* AlCu2Ru in Pmmm: rev-vdW-DF2 (remark: doubtful: it includes the strain energy of another functional's geometry) formation energy from the elements -0.19 eV/atom
* ZnCuAuPd in Pmmm: rMS-RPBEl formation energy from the elements -0.33 eV/atom
* CuAu4Si in Cmmm: PBEsol formation energy from the elements -0.01 eV/atom
* TaScSr2O6 in P4/mmm: MACE-MPA-0 (machine-learned potential) formation energy from the elements -3.31 eV/atom
* Ni2PtGe3 in P4/mmm: r2SCAN formation energy from the elements 0.04 eV/atom
* Hf3ZrN in Pm-3m: MACE-MPA-0 (machine-learned potential) formation energy from the elements -0.73 eV/atom
* Al5P3AsSb in R3m: HSE06 formation energy from the elements -0.57 eV/atom
* Ti3C in Immm: SCAN+rVV10 (remark: doubtful: it includes the strain energy of another functional's geometry) formation energy from the elements -0.52 eV/atom